According to MACE-MPA-0 (machine-learned potential), Co₂NbTaSi₂ [P4̄m2] (remark: without LO-TO splitting) has a top optical phonon of 286 cm⁻¹.
At the BLYP level, AlYO₂S [P4mm] (remark: without LO-TO splitting) shows a top optical phonon of 583 cm⁻¹.
At the GGA-PBEsol level, Zn₃Cd₂S₂Se₃ [R3m] (remark: without LO-TO splitting) shows a top optical phonon of 322 cm⁻¹.
According to GGA-PBEsol, SnCuBa [P6₃/mmc] (remark: without LO-TO splitting) has a top optical phonon of 184 cm⁻¹.
At the HSEsol level, Hg₃La₂Ca [P4/mmm] (remark: without LO-TO splitting) shows a top optical phonon of 158 cm⁻¹.
At the r²SCAN level, Au₃RbSi [R3m] (+1% (112̄0) biaxial strain) (remark: without LO-TO splitting) shows a top optical phonon of 305 cm⁻¹.
According to LDA, Mg₃BeSTe₃ [R3m] (remark: without LO-TO splitting) has a top optical phonon of 449 cm⁻¹.
At the GGA-PBEsol level, AlBi₂O₄F [C2/m] (remark: without LO-TO splitting) shows a top optical phonon of 672 cm⁻¹.